We ran HSE06 on Ba2BeH6 (C2) and found that its theoretical band gap is 3.7 eV.
When NaTe (P42/mcm, No. 132) is calculated with r2SCAN, the density is 3.69 g/cm³, the cohesive energy is 2.40 eV/atom and the states at Fermi level is 0.31 per eV per atom.